{"formula": "α-quartz GeO2", "sg": "P3121", "case": "vacancy of Ge, charge -1, spin 1/2, about C1 symmetry, nucleus: Ge with 4 O at 1.73 to 1.74 Å, 4.42 Å from the atom with the most spin", "xc": "r2SCAN on HSE06 geometries", "remark": "this charge is never the stable one; the sign means little, as η is near 1", "germanium-73 quadrupole coupling constant (QCC) [MHz]": 7.47}